{"formula": "Sr2SnO2S2", "sg": "C2/m, no. 12", "case": "(0 1 0) slab, slab thickness = 5.7 Å", "xc": "HSE06 hybrid DFT", "mean distance to the nearest neighbour [Å]": 2.251, "distance between the film's outermost nuclei [Å]": 4.848, "shortest distance between two atoms [Å]": 1.904}
{"formula": "AgSn2As3", "sg": "Cc, no. 9", "case": "(0 1 0) slab, slab thickness = 12.8 Å", "xc": "DFT (PBEsol)", "mean distance to the nearest neighbour [Å]": 2.545, "distance between the film's outermost nuclei [Å]": 10.95, "shortest distance between two atoms [Å]": 2.511}